Calculations on gaseous MnCp(CO)2(OH2)⁺ (cation of: aquadicarbonyl(cyclopentadienyl)manganese) with ωB97M-V//ωB97X-D3(BJ) yield a 2S+1 (ground state) of 2. With HSE, we obtain for a S(O) center in HZO (Pc) (polar orthorhombic phase, Hf and Zr in alternate (001) planes, charge -1, spin 1/2, on the O site with 1 Hf and 2 Zr at a mean 2.11 Å, about C1 symmetry, nucleus: Zr with 7 O at 2.09 to 2.22 Å, 3.19 Å from the atom with the most spin) an integrated spin magnetization in the atom's Voronoi volume of 0.172 electrons, a l = 0 projected spin population in the atom's PAW sphere of 0.013 electrons, a d-projected spin magnetization within the atom's PAW sphere of 0.125 electrons and a N_f↑ − N_f↓ in the atom's PAW sphere of 0.001 electrons. Calculations on (100) cleavage with Pd replacing Mo atoms at the fracture plane in molybdenum (Im-3m) (1 Pd per 4 primitive in-plane unit cells (planar density 2.52 × 10¹⁴ cm⁻²), electrically neutral cell, fracture plane between layers initially 1.58 Å apart) with RPBE on rescaled r2SCAN geometries (remark: not checked against measurements; may be of another magnetic state) yield a change in unrelaxed cleavage energy per Pd atom with respect to the pristine crystal of -2.42 eV, a critical stress σ_c for rigid cleavage, estimated at the r²SCAN peak-stress opening of 32.1 GPa and a relative shift of the maximum traction from the pure-crystal value, estimated at the opening of maximum traction in r2SCAN of -13.6 %. With ωB97M-V/SMD//B3LYP-D4, we obtain for the third transition state in the aqueous cleavage of the Zr-N bond of ZrF3-NHZr(OH)3 (a cluster model of the oxidised surface of a nitride of Zr) by H2O2 (keeping its O-O bond) (3 further explicit waters, etchant at 1 mol/L, a path on which the metal first binds the new group; at this point: Zr-N breaks and H transfer) a bond order (Wiberg) of the Zr–N linkage to the departing fragment of 0.06, a central Zr atomic charge (IAO) of 1.87 e and an IAO charge on the leaving N of -0.95 e. Calculations on the NO adlayer on the Al-terminated Ni2Al3(10-11) surface (slab area 1.21 × 10⁻¹⁴ cm² per cell) with RPBE//rev-vdW-DF2 (remark: not checked against measurements) yield a coverage-averaged adsorption energy at 0.8/nm², per adsorbate, negative when stable of -3.33 eV, a coverage-averaged adsorption energy at 4.1/nm², per adsorbate, negative when stable of -3.21 eV and a coverage-averaged adsorption energy at 9.1/nm², per adsorbate, negative when stable of -2.68 eV. With r²SCAN, we obtain for an O atom (neighbours Ga at 2.03 Å (which has 4 O), Zn at 2.03 Å (4 O), In at 2.13 Å (4 O), In at 2.20 Å (6 O); 2.61 Å from the defect) at an O vacancy with one H 3.1 Å away (charge 0; as H on metal; the missing O was bonded to 2 In and 2 Ga; the metals nearest to the vacant site are Zn at 2.2 Å, In at 2.2 Å, In at 2.3 Å, In at 2.5 Å and Ga at 3.6 Å) in amorphous phase of In-Ga-Zn-O with 3:2:1 cation stoichiometry (remark: a learned potential made the glass; it may ionize in a larger cell; this form is never the stable one in HSE06) a site-projected s spin magnetisation (PAW sphere) of 0.005 electrons and a p-electron spin moment of the atom within its PAW sphere of 0.041 electrons. Calculations on a shorted capacitor of polar (Pca21) Hf0.5Zr0.5O2 (001) between W(110) electrodes (8 cation planes thick, ordered alloy, bcc W strained to fit the film, abrupt single-domain model, polarization counted from cubic fluorite, with Ta in place of the metal of the electrode's first plane at its top interface, polarized away from the top interface) with RPBE on r2SCAN+rVV10 geometries (remark: not checked against measurements) yield an out-of-plane electric field E_film (negative if opposed to the polarization P) of 3.5 MV/cm. Calculations on the reaction AlI3* → AlI2* + I* on Al-terminated θ-CuAl2(001) precovered with 15.7 Al per nm² (slab area 1.46 × 10⁻¹⁴ cm² per cell) with harmonic transition-state theory on r2SCAN+rVV10//rev-vdW-DF2 (remark: the same calculation in rev-vdW-DF2 missed its lab check on clean surfaces' barriers; may be too fast, as any rise to the separated fragments isn't counted) yield a common logarithm of the reaction probability per molecule striking the surface from the gas at 300 °C of 0.0.